Q: What does DFT-LDA give for nickel on the copper site (NiCu) (site 3 of 4) in AlCu4Ag2 [R3m] (x_Ni = 25%)?
A: The density of states within about 0.4 eV of the Fermi energy is 0.530 states/eV per atom.

Task: estimate the r²SCAN+SOC result for a neutral lanthanum self-interstitial (La_i) in RhRu3La2Ge4 [P-4m2] (30-atom supercell).
Answer: density of states within about 0.4 eV of the Fermi energy 0.429 states/eV per atom

Q: What does hybrid DFT (HSE06) give for Cu substituting for Pd in CaPdAgZn [R3m] (1 in 8)?
A: The density of states within about 0.4 eV of the Fermi energy is 0.345 states/eV per atom.

Q: What does optPBE-vdW give for sulfur on the chlorine site (SCl) in a sheet of TlRuOCl4 (1 out of 16)?
A: The density of states within about 0.4 eV of the Fermi energy is 0.406 states/eV per atom.

Q: What does r²SCAN+D3(BJ) give for neutral antisite zirconium on the vanadium sublattice (Zr_V) in Rh6VZr [P4/mmm] (32-atom supercell)?
A: The density of states within about 0.4 eV of the Fermi energy is 0.724 states/eV per atom.

Q: What does EV93 give for neutral antisite indium on the zirconium sublattice (InZr) (13-fold site) in In2PdPt2Zr3Mg [Cm] (27-atom supercell)?
A: The density of states within about 0.4 eV of the Fermi energy is 0.540 states/eV per atom.

Task: estimate the MGGAC result for PbSn [I-4m2].
Answer: density of states within about 0.4 eV of the Fermi energy 0.512 states/eV per atom

Task: estimate the DFT (r2SCAN) result for famatinite Cu3SbS4 [I-42m].
Answer: density of states within about 0.4 eV of the Fermi energy 0.242 states/eV per atom

Q: What does DFT (r2SCAN) give for a neutral Ga-on-Cu antisite in Au4CuGa2 [Pbam] (28-atom cell)?
A: The density of states within about 0.4 eV of the Fermi energy is 0.270 states/eV per atom.

Task: estimate the r²SCAN+rVV10+SOC result for a neutral vacancy on the zinc sublattice (VZn) in ZnRhSb [F-43m] (24-atom supercell).
Answer: density of states within about 0.4 eV of the Fermi energy 0.526 states/eV per atom

Task: estimate the DFT (PBEsol) result for a neutral Mo vacancy in ZrNbMoIr [F-43m] (32-atom cell).
Answer: density of states within about 0.4 eV of the Fermi energy 0.503 states/eV per atom

Q: What does DFT (PBEsol) give for Y2ScHf3Ir6 [Immm]?
A: The density of states within about 0.4 eV of the Fermi energy is 0.631 states/eV per atom, the maximum phonon frequency at Γ (simulation cell) is 262.9 cm^-1 and the enthalpy of mixing ΔH_mix from the I4/mmm end members ScHfIr2 and YHfIr2 is 3.863 meV/atom.

Q: What does r²SCAN+SOC give for Y substituting for Sc in Sc2TiNbGe2 [P-4m2] (1 in 8)?
A: The density of states within about 0.4 eV of the Fermi energy is 0.692 states/eV per atom.

Task: estimate the DFT (r2SCAN) result for Fe3Al (triiron aluminide) [Fm-3m].
Answer: density of states within about 0.4 eV of the Fermi energy 0.694 states/eV per atom, DOS spin polarization near E_F -56.20 % and maximum site-projected spin moment 2.693 μ_B
Measurements on it find an ordered moment of 2.14 μB (ordered bcc, for Fe, Fe site with eight Fe neighbours).

Task: estimate the r²SCAN+D3(BJ) result for Hg substituting for Zn in Pt5PdZn2 [Pbam] (1 in 8).
Answer: density of states within about 0.4 eV of the Fermi energy 0.777 states/eV per atom

Q: What does DFT (PBEsol) give for P substituting for Se in La3Se4 [I-43d] (12.5% P)?
A: The density of states within about 0.4 eV of the Fermi energy is 0.554 states/eV per atom.

Q: What does DFT (PBEsol) give for platinum on the iridium site (PtIr) in Zn2IrSr [R3m] (1 out of 8) (remark: doubtful)?
A: The density of states within about 0.4 eV of the Fermi energy is 0.453 states/eV per atom.

Q: What does optB88-vdW give for neutral antisite ruthenium on the hafnium sublattice (RuHf) in InRhRuHf [F-43m] (32-atom supercell) (remark: doubtful: the average over energy may be far from the value at the Fermi level itself, and can even change the other way)?
A: The density of states within about 0.4 eV of the Fermi energy is 0.425 states/eV per atom.

Q: What does DFT (r2SCAN) give for IrSr2N2 [I4/mmm]?
A: The density of states within about 0.4 eV of the Fermi energy is 0.571 states/eV per atom.

Task: estimate the DFT (PBEsol) result for GaCrV6 [Pm-3].
Answer: density of states within about 0.4 eV of the Fermi energy 1.040 states/eV per atom

Q: What does DFT (PBEsol) give for Ru17Zr [C2/m] (close dopant pair)?
A: The density of states within about 0.4 eV of the Fermi energy is 0.866 states/eV per atom.

Task: estimate the DFT (PBEsol) result for ThRh2B2C [I4/mmm].
Answer: density of states within about 0.4 eV of the Fermi energy 0.230 states/eV per atom

Task: estimate the DFT (r2SCAN) result for a neutral sulfur self-interstitial (S_i) in NbAuS3 [Cmcm] (30-atom supercell).
Answer: density of states within about 0.4 eV of the Fermi energy 0.207 states/eV per atom

Q: What does SOGGA give for indium on the germanium site (InGe) (next to 2 Ge, 3 Si, 3 Ti and 2 Zr) in ordered Zr0.25Ti0.75Ge0.75Si1.25 [P2] (1 out of 9)?
A: The density of states within about 0.4 eV of the Fermi energy is 0.409 states/eV per atom.

Task: estimate the rVV10 result for a neutral vacancy on the indium sublattice (VIn) in ordered InTe0.5Se0.5 [R-3m] (28-atom supercell).
Answer: density of states within about 0.4 eV of the Fermi energy 0.418 states/eV per atom

Q: What does MS0 give for hafnium on the zirconium site (HfZr) (8-fold site) in Zr3Co2Si4 [C2/m] (x_Hf = 16.7%)?
A: The density of states within about 0.4 eV of the Fermi energy is 0.555 states/eV per atom.

Q: What does HSE12 give for scandium on the zirconium site (ScZr) in Zr2MgAs2 [P4/mbm] (1 out of 12)?
A: The density of states within about 0.4 eV of the Fermi energy is 0.239 states/eV per atom.

Task: estimate the hybrid DFT (HSE06) result for AlIn2Sb3 [P1].
Answer: density of states within about 0.4 eV of the Fermi energy 0.336 states/eV per atom

Q: What does EV93 give for gold on the platinum site (AuPt) (site 1 of 2) in D0c AlPt3 (1 out of 24)?
A: The density of states within about 0.4 eV of the Fermi energy is 0.496 states/eV per atom.

Task: estimate the hybrid DFT (HSE06) result for Sn substituting for Al in Ca5Ag2Al [Fmmm] (1 in 4).
Answer: density of states within about 0.4 eV of the Fermi energy 0.541 states/eV per atom

Task: estimate the HSEsol result for a neutral vacancy on the lanthanum sublattice (VLa) in PtLa4 [I4/m] (25-atom supercell).
Answer: density of states within about 0.4 eV of the Fermi energy 1.014 states/eV per atom

Task: estimate the HISS result for titanium on the vanadium site (Ti_V) in W2VNb [F-43m] (1 out of 8).
Answer: density of states within about 0.4 eV of the Fermi energy 0.746 states/eV per atom